According to HSE06+D3, CdAlSbTe [R3m] has a computed least direct gap of 2.01 eV, a computed band gap with spin-orbit coupling of 1.75 eV, a density of 5.30 g/cm³ and an energy above competing phases of 17 meV/atom. According to DFT-HSE06, SrSi2B2O8 [Pnma, no. 62] has a computed least direct gap of 7.46 eV and a computed band gap with spin-orbit coupling of 7.46 eV. According to DFT-HSE06, huntite-type neodymium gallium borate (remark: 4f levels left out) has a computed least direct gap of 6.80 eV and a computed band gap with spin-orbit coupling of 6.61 eV. At the DFT-HSE06 level, SrSnGeO5 [P-1, no. 2] shows a computed least direct gap of 4.38 eV and a computed band gap with spin-orbit coupling of 4.31 eV. According to DFT-HSE06, calcium beryllium nitride (Ca2BeN2) [I4/mmm, no. 139] has a computed least direct gap of 2.09 eV. At the HSE06+D3 level, ZnAlSbTe [R3m] shows a computed least direct gap of 2.16 eV, a density of 5.10 g/cm³ and an energy above competing phases of 11 meV/atom. According to DFT-HSE06, dolomite calcium magnesium carbonate [R-3, no. 148] has a computed least direct gap of 7.69 eV. At the r²SCAN+U level, Ba2MnTeO6 [Fm-3m] shows a computed least direct gap of 1.56 eV. According to DFT-HSE06, potassium dysprosium cadmium telluride (KDyCdTe3) [Cmcm, no. 63] (remark: 4f levels left out) has a computed least direct gap of 2.21 eV. According to DFT-HSE06, zinc azide (Zn(N3)2) [C2, no. 5] has a computed least direct gap of 5.30 eV, a density of 2.36 g/cm³ and an energy above competing phases of 483 meV/atom. According to DFT-HSE06, Sm3WO6(BO3) [P63, no. 173] (remark: 4f levels left out) has a computed least direct gap of 4.93 eV and a computed band gap with spin-orbit coupling of 4.84 eV. At the DFT-HSE06 level, Cd5Se4S [Imm2, no. 44] shows a computed least direct gap of 1.58 eV and a computed band gap with spin-orbit coupling of 1.48 eV. At the DFT-HSE06 level, Al2Sn2S5 [Pna21] shows a computed least direct gap of 2.46 eV. According to HSEsol, silver cadmium aluminum telluride (AgCdAlTe3) [C2221, no. 20] has a computed least direct gap of 1.83 eV, a computed band gap with spin-orbit coupling of 1.59 eV, a density of 5.61 g/cm³ and an energy above competing phases of 5 meV/atom. According to PBE0, cesium lead fluoride (Cs6PbF8) [R-3, no. 148] has a computed least direct gap of 6.87 eV, a density of 4.94 g/cm³ and an energy above competing phases of 43 meV/atom. According to DFT-HSE06, cesium erbium telluride (Cs3ErTe3) [C2/m, no. 12] (remark: 4f levels left out) has a computed least direct gap of 2.95 eV and a computed band gap with spin-orbit coupling of 2.75 eV.